Calculated properties

DFT (r2SCAN) predicts that SrPdP (space group P63/mmc, hexagonal) has an rms Fermi velocity of 6.77 10⁵ m/s and a plasma frequency anisotropy ω_p,mid/ω_p,min of 7.3.
DFT (r2SCAN) predicts that Sr2IrN3 (space group Immm) has an rms Fermi velocity of 2.95 10⁵ m/s and a r2SCAN plasma frequency anisotropy ω_p,max/ω_p,mid of 2.8.
DFT (r2SCAN) gives Ir2GaSi (space group Fm-3m) an rms Fermi velocity of 7.54 10⁵ m/s.
DFT (r2SCAN) gives TlMo6S8 (space group R-3) an rms Fermi velocity of 1.50 10⁵ m/s and a maximum-to-minimum plasma frequency ratio of 1.03.
DFT (r2SCAN) predicts that NaHgZn4 (space group P-6m2) has an rms Fermi velocity of 10.21 10⁵ m/s.
DFT (r2SCAN) gives Ta6Cu4Ga3 (space group Pnma, orthorhombic) an rms Fermi velocity of 1.70 10⁵ m/s.
DFT (r2SCAN) gives orthorhombic MoRuP an rms Fermi velocity of 2.48 10⁵ m/s.
DFT (r2SCAN) gives LiW4O8 (space group P-4, tetragonal) an rms Fermi velocity of 6.56 10⁵ m/s.
DFT (r2SCAN) predicts that Ra5Ge3 (space group I4/mcm, tetragonal) has an rms Fermi velocity of 3.92 10⁵ m/s.